{"formula": "InAu₂Ca", "sg": "Fm-3m", "case": "point defect Cd_Au, 1 out of 16", "xc": "LDA", "average DOS within approximately ±0.4 eV of the Fermi level [states/eV per atom]": 0.371}
{"formula": "InAg₃Mg₂", "sg": "Cmmm", "case": "neutral point defect Hᵢ, 36-atom supercell", "xc": "r2SCAN-L", "average DOS within approximately ±0.4 eV of the Fermi level [states/eV per atom]": 0.216}
{"formula": "B1 zirconium nitride", "case": "point defect Cr_Zr, doped with 12.5% chromium", "xc": "r2SCAN", "average DOS within approximately ±0.4 eV of the Fermi level [states/eV per atom]": 0.395, "spin polarization around the Fermi energy [%]": 14.13, "total magnetic moment per cell [μ_B]": 2.323, "maximum spin magnetic moment on a single atom [μ_B]": 2.388}
{"formula": "Co₃Ti₅", "sg": "P6₃/mcm", "case": "neutral point defect Tiᵢ, 32-atom supercell", "xc": "BLYP", "average DOS within approximately ±0.4 eV of the Fermi level [states/eV per atom]": 1.043}
{"formula": "Ta3V2C5", "sg": "R-3m", "xc": "r2SCAN+D3(BJ)", "average DOS within approximately ±0.4 eV of the Fermi level [states/eV per atom]": 0.416}
{"formula": "Mg₂Ca₆Sr", "sg": "P4/mmm", "case": "point defect La_Ca (site 2 of 3), 1 out of 24", "xc": "HSE06", "average DOS within approximately ±0.4 eV of the Fermi level [states/eV per atom]": 0.887}
{"formula": "TaNb2N3", "sg": "Imm2", "case": "W substituting for Nb (site 2 of 2), 1 in 8", "xc": "r2SCAN+D3(BJ)", "average DOS within approximately ±0.4 eV of the Fermi level [states/eV per atom]": 0.098}
{"formula": "BaMgAu2Zn", "sg": "C2", "xc": "PBEsol", "average DOS within approximately ±0.4 eV of the Fermi level [states/eV per atom]": 0.466}
{"formula": "CrB-type YSi", "sg": "Cmcm", "case": "Ge substituting for Si, 1 in 16", "xc": "HSE06", "average DOS within approximately ±0.4 eV of the Fermi level [states/eV per atom]": 0.415}
{"formula": "AuCu₂RuLa₄", "sg": "Pmm2", "xc": "SG4", "average DOS within approximately ±0.4 eV of the Fermi level [states/eV per atom]": 0.821}
{"formula": "AuPdPt₄", "sg": "P4/mmm", "case": "neutral point defect Pt_Au, 24-atom supercell", "xc": "r2SCAN", "average DOS within approximately ±0.4 eV of the Fermi level [states/eV per atom]": 1.326}
{"formula": "Ta₂ZrK₃O₉", "sg": "P-3m1", "xc": "r2SCAN", "average DOS within approximately ±0.4 eV of the Fermi level [states/eV per atom]": 0.396}
{"formula": "Al₈C₃N₄", "sg": "R-3m", "xc": "HISS", "average DOS within approximately ±0.4 eV of the Fermi level [states/eV per atom]": 0.057}
{"formula": "Sc₄AsBi₃", "sg": "Cmmm", "case": "neutral point defect V_Bi (site 1 of 2), 32-atom supercell", "xc": "PBEsol", "average DOS within approximately ±0.4 eV of the Fermi level [states/eV per atom]": 0.425}
{"formula": "V₂Ti₄C₃N₃", "sg": "P3m1", "case": "neutral point defect Cᵢ, 48-atom supercell", "xc": "HSEsol", "average DOS within approximately ±0.4 eV of the Fermi level [states/eV per atom]": 0.302}
{"formula": "GaLa₂Te", "sg": "Cmcm", "case": "point defect Cd_Ga, 1 out of 8", "xc": "r2SCAN", "average DOS within approximately ±0.4 eV of the Fermi level [states/eV per atom]": 0.742}
{"formula": "Sc₅S₆", "sg": "C2/m", "case": "point defect In_Sc (site 3 of 3), 1 out of 15", "xc": "r2SCAN", "average DOS within approximately ±0.4 eV of the Fermi level [states/eV per atom]": 0.416}
{"formula": "Fe5Co2Rh", "sg": "I4/mmm", "xc": "HSE06", "average DOS within approximately ±0.4 eV of the Fermi level [states/eV per atom]": 0.221, "spin polarization around the Fermi energy [%]": -12.82, "maximum spin magnetic moment on a single atom [μ_B]": 3.244}
{"formula": "NiAs-type aluminum arsenide", "case": "point defect Cl_As, 1 out of 18", "xc": "HSE06", "average DOS within approximately ±0.4 eV of the Fermi level [states/eV per atom]": 0.110}
{"formula": "NbTa₄TiC₆", "sg": "P3m1", "case": "neutral point defect Ta_Nb, 48-atom supercell", "xc": "HSE06", "average DOS within approximately ±0.4 eV of the Fermi level [states/eV per atom]": 0.272}
{"formula": "tungsten diarsenide (WAs₂)", "sg": "C2/m", "case": "point defect Bi_As (8-fold site), 1 out of 24", "xc": "PBEsol", "average DOS within approximately ±0.4 eV of the Fermi level [states/eV per atom]": 0.409}
{"formula": "Nb₂ZrHfS₈", "sg": "C2/m", "case": "neutral point defect Nb_S (site 4 of 4), 24-atom supercell", "xc": "HSEsol", "average DOS within approximately ±0.4 eV of the Fermi level [states/eV per atom]": 0.281}
{"formula": "CaZr3N4", "sg": "P63/mmc", "case": "neutral N vacancy (next to 6 Zr), 48-atom cell", "xc": "r2SCAN+SOC", "average DOS within approximately ±0.4 eV of the Fermi level [states/eV per atom]": 0.253}
{"formula": "ZrHfCTe", "sg": "P-3m1", "xc": "HSE06", "average DOS within approximately ±0.4 eV of the Fermi level [states/eV per atom]": 0.214}
{"formula": "Zn₄Ir₈TiZrHf₂", "sg": "Imm2", "xc": "PBEsol", "average DOS within approximately ±0.4 eV of the Fermi level [states/eV per atom]": 0.340, "mixing enthalpy with respect to I-4m2 HfTiIr₄Zn₂ and I-4m2 HfZrIr₄Zn₂ [meV per atom]": 3.679}
{"formula": "A15 Cr3Pt", "sg": "Pm-3n", "case": "Mn substituting for Pt, 1 in 8", "xc": "vdW-DF2", "average DOS within approximately ±0.4 eV of the Fermi level [states/eV per atom]": 1.367}
{"formula": "SnGaMg₁₄", "sg": "P4/mmm", "case": "neutral point defect Ga_Mg (site 4 of 5), 32-atom supercell", "xc": "BLYP", "average DOS within approximately ±0.4 eV of the Fermi level [states/eV per atom]": 0.426}
{"formula": "fcc Ir", "sg": "Fm-3m", "case": "Er substituting for Ir, 1 in 27", "xc": "PBEsol", "average DOS within approximately ±0.4 eV of the Fermi level [states/eV per atom]": 1.089, "spin polarization around the Fermi energy [%]": -14.74, "maximum spin magnetic moment on a single atom [μ_B]": 2.765}
{"formula": "MgFeBi2O6", "sg": "R3", "case": "Li substituting for Mg, 1 in 4", "xc": "r2SCAN", "remark": "doubtful", "average DOS within approximately ±0.4 eV of the Fermi level [states/eV per atom]": 0.208, "spin polarization around the Fermi energy [%]": 15.12, "total magnetic moment per cell [μ_B]": 13.6, "maximum spin magnetic moment on a single atom [μ_B]": 3.024}
{"formula": "Al₇Co₂Cu₂", "sg": "C2/m", "xc": "MS-PBEl", "average DOS within approximately ±0.4 eV of the Fermi level [states/eV per atom]": 0.344}
{"formula": "W₂Hf₂C₃Si", "sg": "P6₃/mmc", "xc": "HSE06", "average DOS within approximately ±0.4 eV of the Fermi level [states/eV per atom]": 0.286}
{"formula": "Mo₇V", "sg": "P4/mmm", "case": "point defect W_Mo (site 2 of 4), 1 out of 28", "xc": "HSE06", "average DOS within approximately ±0.4 eV of the Fermi level [states/eV per atom]": 0.403}